With PBEsol, we obtain for CsIn4I5 (space group I4/m, tetragonal) a volume of 42.6 Å³ per atom.
With r²SCAN+SOC, we obtain for SnBi4S7 (space group P-3m1) (-2.4% uniaxial strain along [11-20]) a calculated E_g of 0.22 eV.
Calculations on chalcopyrite MgSiSb2 with LDA yield a volume of 29.0 Å³ per atom.
Calculations on KScSe2 (space group P-3m1) with HSE06 yield a calculated E_g of 2.40 eV.
Calculations on CdHg4Se3Te2 (space group Imm2, orthorhombic) (+0.8% (001) biaxial strain) with r²SCAN+rVV10 yield a total energy per atom referenced to zero strain of 0.377 meV/atom and a mean in-plane stress σ_∥ (positive = tensile) of 0.244 GPa.
Calculations on double perovskite Sr2AlTaO6 (space group Fm-3m) (-1.2% uniaxial strain along [001]) with r²SCAN (remark: without LO-TO splitting) yield a highest Γ-point phonon frequency of 877 1/cm.
Calculations on K3Br2Cl (space group Cmcm, orthorhombic) with PBEsol yield a calculated E_g of 4.43 eV.
With HSEsol, we obtain for LaLuSe3 (space group Pnma) a volume of 26.7 Å³ per atom.
Calculations on Ga7P3As3Sb (space group R3m, rhombohedral) (+2.4% axial strain in the [0001] direction) with PBEsol yield a lowest Γ-point phonon frequency excluding acoustic modes (imaginary reported as negative) of 33.24 1/cm.
With PET-OMat-S (machine-learned potential), we obtain for Zr2RuSi2 (space group Immm) (-0.5% uniaxial strain along [001]) a total energy per atom referenced to zero strain of 0.347 meV/atom and a tension-positive uniaxial stress of -1.307 GPa.
Calculations on KRb3Pd2H4 (space group Amm2, orthorhombic) with TASK yield a calculated direct gap E_g,dir of 2.502 eV.
With r²SCAN+SOC, we obtain for AlGeSb (space group P-3m1, trigonal) an average DOS within approximately ±0.2 eV of the Fermi level of 0.046 states/eV per atom.